compound & space group & theory & heat of formation [eV atom⁻¹] \\
\hline
LaYS3 & Cmc21 & r²SCAN+rVV10 & -2.38 \\